Simulation summary

NiAsF in #4; DFT-r2SCAN; electron occupation of the 2p subshell per fluorine atom 5.7; centre of gravity of the occupied F 2p states with respect to the top of the valence band -5.55 eV
Ba2Sr3Sb4 in P21/c; r2SCAN+rVV10; electron occupation of the 5p subshell per barium atom 6.0; centre of gravity of the occupied Ba 5p states with respect to the top of the valence band -13.53 eV; electron occupation of the 5s subshell per antimony atom 1.8; centre of gravity of the occupied Sb 5s states with respect to the top of the valence band -8.29 eV; electron occupation of the 5p subshell per antimony atom 4.7; centre of gravity of the occupied Sb 5p states with respect to the top of the valence band -1.45 eV
Sr2TiPt4Sn3 in #115; DFT-r2SCAN; electron occupation of the 5p subshell per tin atom 3.0; normalized first moment of the occupied Sn 5p projected density of states about EF -3.26 eV
K2Hf(PO4)2 in #147; DFT-r2SCAN; electron occupation of the 2p subshell per oxygen atom 5.1; centre of gravity of the occupied O 2p states with respect to the top of the valence band -2.36 eV
CuAgZn6 in #187; DFT-r2SCAN; electron occupation of the 3d subshell per copper atom 9.8; normalized first moment of the occupied Cu 3d projected density of states about EF -3.36 eV; electron occupation of the 4d subshell per silver atom 9.8; normalized first moment of the occupied Ag 4d projected density of states about EF -5.82 eV; electron occupation of the 3d subshell per zinc atom 10; normalized first moment of the occupied Zn 3d projected density of states about EF -7.91 eV
CsI7Br12 in #2; r2SCAN+rVV10; electron occupation of the 5p subshell per cesium atom 6.0; centre of gravity of the occupied Cs 5p states with respect to the top of the valence band -7.39 eV; electron occupation of the 5p subshell per iodine atom 4.6; centre of gravity of the occupied I 5p states with respect to the top of the valence band -2.40 eV; electron occupation of the 4p subshell per bromine atom 5.2; centre of gravity of the occupied Br 4p states with respect to the top of the valence band -2.11 eV
Sr13Al14 in #12; DFT-r2SCAN; electron occupation of the 3p subshell per aluminum atom 2.8; normalized first moment of the occupied Al 3p projected density of states about EF -1.77 eV
Hf2ZrRhAu2Al3 in Amm2; DFT-r2SCAN; electron occupation of the 5d subshell per gold atom 9.4; normalized first moment of the occupied Au 5d projected density of states about EF -5.77 eV; electron occupation of the 3p subshell per aluminum atom 2.5; normalized first moment of the occupied Al 3p projected density of states about EF -3.20 eV
CsKTe5 in #8; r2SCAN+rVV10; electron occupation of the 5p subshell per cesium atom 6.0; centre of gravity of the occupied Cs 5p states with respect to the top of the valence band -8.68 eV; electron occupation of the 3p subshell per potassium atom 6.0; centre of gravity of the occupied K 3p states with respect to the top of the valence band -14.58 eV; electron occupation of the 5s subshell per tellurium atom 1.9; centre of gravity of the occupied Te 5s states with respect to the top of the valence band -11.04 eV
Y6GeSe4 in Cmcm; r2SCAN+rVV10; electron occupation of the 4d subshell per yttrium atom 2.1; normalized first moment of the occupied Y 4d projected density of states about EF -2.90 eV; electron occupation of the 4s subshell per germanium atom 1.4; normalized first moment of the occupied Ge 4s projected density of states about EF -8.49 eV; electron occupation of the 4p subshell per germanium atom 3.2; normalized first moment of the occupied Ge 4p projected density of states about EF -2.28 eV
Sc2Ga3Al in P63/mmc; DFT-r2SCAN; electron occupation of the 3d subshell per scandium atom 1.9; normalized first moment of the occupied Sc 3d projected density of states about EF -1.58 eV; electron occupation of the 4s subshell per gallium atom 1.0; normalized first moment of the occupied Ga 4s projected density of states about EF -6.95 eV; electron occupation of the 4p subshell per gallium atom 2.4; normalized first moment of the occupied Ga 4p projected density of states about EF -3.75 eV
RuRh4Pd in #123; DFT-r2SCAN; electron occupation of the 4d subshell per ruthenium atom 7.1; normalized first moment of the occupied Ru 4d projected density of states about EF -3.14 eV; electron occupation of the 4d subshell per rhodium atom 8.1; normalized first moment of the occupied Rh 4d projected density of states about EF -3.03 eV; electron occupation of the 4d subshell per palladium atom 9.2; normalized first moment of the occupied Pd 4d projected density of states about EF -3.23 eV
Sr4Ag2In in R-3m; DFT-r2SCAN; electron occupation of the 4d subshell per silver atom 9.9; normalized first moment of the occupied Ag 4d projected density of states about EF -4.70 eV; electron occupation of the 5s subshell per indium atom 1.7; normalized first moment of the occupied In 5s projected density of states about EF -5.00 eV; electron occupation of the 5p subshell per indium atom 3.4; normalized first moment of the occupied In 5p projected density of states about EF -0.88 eV
YIrSn in #62; DFT-r2SCAN; electron occupation of the 5p subshell per tin atom 2.8; normalized first moment of the occupied Sn 5p projected density of states about EF -3.37 eV
Ag4Au4Te in I4/mmm; DFT-r2SCAN; electron occupation of the 4d subshell per silver atom 9.9; normalized first moment of the occupied Ag 4d projected density of states about EF -4.67 eV; electron occupation of the 5d subshell per gold atom 9.8; normalized first moment of the occupied Au 5d projected density of states about EF -4.28 eV; electron occupation of the 5s subshell per tellurium atom 1.9; normalized first moment of the occupied Te 5s projected density of states about EF -11.93 eV
CuH4P2O6 in #14; DFT-r2SCAN; electron occupation of the 2p subshell per oxygen atom 5.0; centre of gravity of the occupied O 2p states with respect to the top of the valence band -3.78 eV